Calculated properties

Within HSE06+D3(BJ), 2H-niobium diselenide (+1.5% shear strain between [1-100] and [0001]) (remark: without LO-TO splitting) is found to have a highest zone-center phonon of 326 cm⁻¹.
Within rSCAN, NaCl-type gallium(II) telluride is found to have a density of states within about 0.2 eV of the Fermi level of 0.397 states/eV per atom and a mean Fermi velocity of 11.37 10⁵ m/s.
Cd2ZnSeSTe in Imm2 was studied in HSE06, where its highest zone-centre vibration of the computed cell equals 274.4 cm⁻¹ and its energy of mixing from Cd2ZnS2Te and Cd2ZnSe2Te in the I-4m2 structure equals 3.288 meV/atom.
Within PBEsol, TiCo4Ag3 in I4/mmm (remark: doubtful) is found to have a transverse speed of sound in a polycrystal of 2.619 km/s and an elastic Debye temperature of 368.9 K.
Within AM05, Au2Ga in P63/mmc (remark: without LO-TO splitting) is found to have a highest zone-center phonon of 179 cm⁻¹.
Co3IrSb4TeSe3 in R3 was studied in MS2, where its hole mass (harmonic mean over directions) equals 0.306 m_e.
SrCaAu2P2 in Imm2 was studied in HSE06, where its theoretical band gap equals 0.00 eV.
HfTiAgCu in P4mm was studied in HISS, where its density of states within about 0.2 eV of the Fermi level equals 0.419 states/eV per atom and its mean Fermi velocity equals 4.787 10⁵ m/s.
Within HSE06, RbNaGa2Si2 in P4mm (on the lattice of RbNaAl2Si2) is found to have a theoretical band gap of 0.00 eV.
CsLiZnO2 in P3m1 was studied in PET-OMAD-S (machine-learned potential) (remark: without LO-TO splitting), where its highest zone-center phonon equals 535 cm⁻¹.
RbCs2NbO4 in I-42m was studied in HSE06+BSE, where its binding energy of the lowest direct exciton equals 0.770 eV and its refractive index at 589 nm with excitons equals 1.787.
Zr3GaC in Pm-3m was studied in PBEsol, where its bulk modulus equals 146 GPa.
ReCu4In in F-43m was studied in HSE06, where its bulk modulus equals 160 GPa.
Within r2SCAN, Sn7C3 in Imm2 is found to have a formation energy of 0.66 eV per atom.
Within SCAN+rVV10, Ge2Bi2Te3Se3 in Cm is found to have a volume of 31.0 Å³ per atom.
Within BEEF-vdW, Cs2PbCl2At2 in I4/mmm is found to have a lowest optical phonon at the zone centre (negative if imaginary) of 22.21 cm⁻¹.